DFT results

Within PBEsol, CuAl (space group P4/mmm) (on the lattice of TiAl) (remark: without LO-TO splitting) is found to have a highest-frequency Γ mode without LO–TO splitting of 139 cm⁻¹.

Within SCAN, GeS (space group F$\bar{4}$3m) (remark: doubtful: it includes the strain energy of another functional's geometry) is found to have an energy difference ΔE vs. the rock salt (B1) structure of 304.4 meV/atom.

Within SevenNet-0 (machine-learned potential), MnCo$_3$ (space group R$\bar{3}$m) (-1% biaxial strain in the (0001) plane) is found to have a total energy per atom referenced to zero strain of 2.851 meV/atom and an average in-plane stress (tensile positive) of -4.771 GPa.

Within rigid-ion Morse (force field), BaCaTi$_2$O$_6$ (space group P4mm) (remark: doubtful: it relaxed to a cell whose proportions differ from the given one's by over 8%) is found to have a C$_{44}$ of 119.4 GPa, an isotropic Poisson ratio (VRH) of 0.280, a v$_L$ (polycrystal) of 7.499 km/s, a transverse acoustic velocity v$_T$ in polycrystalline form of 4.144 km/s and an elastic Debye temperature θ$_D$ of 598.5 K.